At the GGA-PBE level, a neutral Sr vacancy (next to 1 S and 5 Se) in Sr2SeS (P4/nmm) (32-atom cell, from the pure elements) shows a formation energy E_f of 6.6 eV.

At the DFT-LDA level, AgAu (P4/mmm) shows a D(E) averaged from about 0.4 eV below to about 0.4 eV above E_F of 0.255 states/eV per atom, a G_Hill of 37.78 GPa, a Young's modulus E in the Hill approximation of 105.4 GPa and an enthalpy of mixing ΔH_mix with respect to pure Fm-3m silver and Fm-3m gold of -64.15 meV/atom.